Simulation summary

As measured, HgF2 (Fm-3m) has a formation enthalpy of -418 kJ/mol, or -1.44 eV/atom (298 K). According to r²SCAN+rVV10, mercuric fluoride in P3m1 has a formation energy per atom of -1.59 eV per atom.